DFT results

With PBEsol ΔSCF on r²SCAN+rVV10 geometries, we obtain for a Cr atom (bonded to 6 C) of intact adsorbed Cr(CO)6 on pristine Mo(110) (θ = 0.89 nm⁻²) (remark: not checked against measurements; less sure for a transition metal in a compound) an E_B(Cr 2p3/2) + Φ(adsorbate-free surface) − E_B(Cr 2p3/2 of Cr bonded to 6 C in gas-phase Cr(CO)₆) of -2.59 eV.